crystal  system  functional  remark  result
OH-terminated α-cristobalite SiO2(101) with 4.9 single Si-OH groups per nm²  loss peak (mostly the O-H stretch of hydrogen-bonded OH bonded to Si) in the infrared difference spectrum (after less before, reacting groups only, field normal to the surface, 20 cm-1 line width) of the step Zn-O-H* + Hf(NMe2)4 → Zn-O-Hf(NMe2)3* + HNMe2 (earlier: ZnMe2 binds at O-H and loses Me as CH4, then H2O replaces the grafted group's Me with OH, releasing CH4), simulation cell of 1.6 nm²  r2SCAN+rVV10  such values missed their lab check in r2SCAN+rVV10; the product may have lower forms  harm. freq. 2988 cm^-1
Si(100)-(2×1), with one H on each dimer atom  band of the C-C stretch of CH bonded to two C (mixed with the bend of CH bonded to two C; 2 modes per cell) at the reacting site after the step Si-H* + Ir(acac)3 → Si-Ir(acac)2* + Hacac, 1.2 nm² cell  r2SCAN+rVV10  the product may have lower forms  intensity-weighted average harmonic wavenumber 1543 cm^-1; harmonic frequency with H replaced by D 1504 cm^-1
β-Si3N4(0001) with surface densities of 6.0 nm⁻² for NH2 and 6.0 nm⁻² for NH  band of the bend of NH bonded to two Si (the higher in wavenumber of 2 such; 2 modes per cell) at the reacting site after the step N-H* + N-Hf(NH2)3* → (N)2Hf(NH2)2* + NH3 (earlier: HfCl4 binds at N-H and loses Cl as HCl, then NH3 replaces the grafted group's Cl with NH2, releasing HCl (three times)), simulation cell of 1.5 nm²  rev-vdW-DF2  such values missed their lab check in r2SCAN+rVV10; the product may have lower forms  intensity-weighted average harmonic wavenumber 1152 cm^-1
hydroxylated m-HfO2(-111) with 2.3 terminal and 2.3 bridging OH groups per nm²  band of the C-C stretch of CH2 bonded to C and Si (mixed with the C-C stretch of CH3 bonded to C; rock of CH3 bonded to C; the lower in wavenumber of 2 such; one mode per cell) at the reacting site after the step O-H* + Si(nPr)Cl3 → O-Si(nPr)Cl2* + HCl, simulation cell of 1.3 nm²  r2SCAN+rVV10  such values missed their lab check in r2SCAN+rVV10; the product may have lower forms  harm. freq. 914 cm^-1; harmonic frequency with H replaced by D 726 cm^-1
4H-carborundum  complex formed by Si on the C site and Cl at the C position (Si_C–Cl_C), 4H polytype, charge +2, Cs symmetry, local vibrational mode: the 2nd highest of 2, in a phonon gap  RPBE at r2SCAN's lattice  its lab check passed, but had no case like this  harm. freq. 675 cm^-1
clean Mo(110)  band of the bend of CH bonded to two C and Mo (mixed with the bend of CH bonded to two C and two Mo; the 2nd highest in wavenumber of 6 such; one mode per cell) at the reacting site after the step aniline → NHPh* + H* (aniline dissociates at a bond to H), simulation cell of 1.1 nm²  r2SCAN+rVV10  such values missed their lab check in r2SCAN+rVV10; the product may have lower forms  harm. freq. 1263 cm^-1; harmonic frequency with H replaced by D 993 cm^-1